Task: estimate the HSE06 result for the (0 0 1) surface of CuZn2P2O8 in P-1 (18.4 Å thick layer).
Answer: average nearest-neighbor distance 1.628 Å, separation of the film's two opposite outermost atomic planes 16.87 Å and minimum distance between any two atoms 1.514 Å

Task: estimate the r2SCAN+D3(BJ) result for Ag4Cd2Ge2SeSTe6 in Pm (remark: doubtful: it includes the strain energy of another functional's geometry).
Answer: mixing enthalpy with respect to Ama2 Ag2CdGeSeTe3 and Ama2 Ag2CdGeSTe3 -0.616 meV per atom

Task: estimate the PBEsol result for Ta4TiVO12 in Cm.
Answer: magnetization M 0.16 Bohr magnetons per atom

Task: estimate the r2SCAN result for a (100) film of CaRuSn (about 9 Å thick (on the ordered crystal's own axes), with Sr for the outermost Ca).
Answer: DOS within ~0.2 eV of E_F 0.592 states/eV per atom

Q: What does PBEsol give for BaRh2Si2 in P21/c?
A: The DOS within ~0.4 eV of E_F is 0.335 states/eV per atom.

Q: What does r2SCAN give for Al2SnI2Br4 in P1?
A: The calculated E_g is 2.62 eV.

Task: estimate the r2SCAN+D3(BJ) result for the (010) surface of MgLa2ZrO6 in P21/c (8.6 Å film).
Answer: E_surf 1.49 J/m²

Q: What does rev-vdW-DF2 give for Ta2Ga2O2BrCl7 in P1 (remark: doubtful)?
A: The m_e* is 1.02 mₑ.